Crystal; Space group; Functional; 365 nm k value of the film; n (film, λ = 365 nm)
D03 Fe3Ga; Fm-3m; r²SCAN, with independent particles; 2.81; 2.17
AgCuS3; C2/c; r²SCAN, with independent particles; 0.69; 2.52
Li3Cu2W4O16; P1; r²SCAN+U with the gap of HSE06, with independent particles; 0.36; 2.24
La5PdSe4; I4/mmm; r²SCAN, with independent particles; 1.11; 2.19
alpha-BIBO; C2; r²SCAN with the gap of HSE06, with independent particles; 0.00; 1.88
KMg5Ga3; Cmcm; r²SCAN, with independent particles; 3.06; 1.30
ThPd4; P4/m; r²SCAN, with independent particles; 2.75; 3.02
Fe5B2; Cmmm; r²SCAN, with independent particles; 2.66; 2.53
Pb6WO6(BO3)2; Cmcm; r²SCAN+rVV10 with the gap of HSE06, with independent particles; 0.00; 2.43
α-manganese(II) molybdate; -; r²SCAN+U with the gap of HSE06, with independent particles; 0.00; 2.37
Ag2HgSnTe2S2; C2; r²SCAN+rVV10 with the gap of HSE06, with independent particles; 1.08; 2.95
monoclinic lithium metastannate; C2/c; r²SCAN with the gap of HSE06, with independent particles; 0.00; 1.89
Sc5O7; C2/m; r²SCAN, with independent particles; 0.03; 2.02
Sr3WN3; P63/m; r²SCAN, with independent particles; 0.92; 2.25
Y3TiN4; Cmmm; r²SCAN, with independent particles; 1.21; 2.54
NiIr3O6; P2/m; r²SCAN, with independent particles; 0.92; 2.72
La2ZnNiO6; R-3; r²SCAN+U with the gap of HSE06, with independent particles; 2.20; 2.79
Zr2Se2S; R-3m; r²SCAN+rVV10, with independent particles; 1.77; 3.02
TbCu2In; Fm-3m; r²SCAN, with independent particles; 2.33; 2.53
Nd4HgS2; Cmcm; r²SCAN, with independent particles; 1.66; 1.87
GdTa4O12; Pm; r²SCAN with the gap of HSE06, with independent particles; 0.13; 2.07
Mg3Ga2Se6; R3; r²SCAN+U with the gap of HSE06, with independent particles; 0.21; 2.75
YCu4Hg; F-43m; r²SCAN, with independent particles; 2.67; 1.86
manganese tungsten oxide; P2/c; r²SCAN+U with the gap of HSE06, with independent particles; 0.11; 2.81
Sc2Hf3N4; P-3m1; r²SCAN, with independent particles; 1.03; 2.29
L21 ScPd2Al; -; r²SCAN, with independent particles; 1.59; 2.67
Sc2V3O8; Cmc21; r²SCAN with the gap of HSE06, with independent particles; 0.05; 2.00
Ti3Fe5P4; Pm; r²SCAN, with independent particles; 2.42; 2.52
Pt4Cu3Ga; Pmmm; r²SCAN, with independent particles; 2.87; 1.87
MnIrO4; Cmmm; r²SCAN+rVV10, with independent particles; 1.49; 1.79
Ti3GaN; Pm-3m; r²SCAN, with independent particles; 2.82; 2.10
Ti2InN; P63/mmc; r²SCAN, with independent particles; 2.11; 2.55